{"formula": "ordered Nb0.5Ta0.5", "sg": "#65", "case": "with the lattice vectors of NbMo", "xc": "MS2", "density of states within about 0.2 eV of the Fermi level [states/eV per atom]": 1.307, "mean Fermi velocity [10⁵ m/s]": 5.731}
{"formula": "Hf3Ti2In3", "sg": "#71", "case": "applied [001]–[100] shear of +3.6%", "xc": "optB88-vdW", "density of states within about 0.2 eV of the Fermi level [states/eV per atom]": 0.824}
{"formula": "TiAl2", "sg": "#65", "xc": "hybrid DFT (HSE06)", "theoretical band gap [eV]": 0.00}
{"formula": "antiperovskite Ti3AlN", "case": "(111) biaxial strain, ε = -1.5%", "xc": "vdW-DF2", "theoretical band gap [eV]": 0.00}
{"formula": "AlAu5P", "sg": "#123", "xc": "DFT (r2SCAN)", "density of states within about 0.2 eV of the Fermi level [states/eV per atom]": 0.326}
{"formula": "Nb3CrAl2C2", "sg": "P3m1", "xc": "DFT (r2SCAN)", "bulk modulus [GPa]": 187}
{"formula": "Se", "sg": "#221", "xc": "DFT (LDA)", "density of states within about 0.2 eV of the Fermi level [states/eV per atom]": 0.502, "mean Fermi velocity [10⁵ m/s]": 15.75}
{"formula": "Mg4Ta2Ni3Pd3", "sg": "#123", "case": "with the lattice vectors of Mg4Ta2Pd3Pt3", "xc": "DFT (r2SCAN)", "density of states within about 0.4 eV of the Fermi level [states/eV per atom]": 0.577}
{"formula": "Cu4Cd2Ge2SeSTe6", "sg": "#8", "case": "(001) biaxial strain, ε = +3%", "xc": "DFT-PBEsol", "lattice constant a [Å]": 11.92, "lattice constant b [Å]": 8.740, "lattice constant c [Å]": 8.266, "density [g/cm³]": 5.787, "mean distance to the nearest neighbour [Å]": 2.480, "shortest distance from Se to its first shell of neighbours [Å]": 2.428}
{"formula": "PbCd2STe2", "sg": "Imm2", "case": "+0.5% biaxial strain in the (001) plane", "xc": "PET-OMAD-S (machine-learned potential)", "volume [Å³ per atom]": 34.3}
{"formula": "ordered Mo0.5W0.5Ge2", "sg": "#22", "xc": "DFT-PBEsol", "formation energy [eV per atom]": -0.01}
{"formula": "Ba2Pd2Ag", "sg": "#15", "xc": "MACE-MPA-0 (machine-learned potential)", "remark": "without LO-TO splitting", "highest zone-center phonon frequency [cm⁻¹]": 127}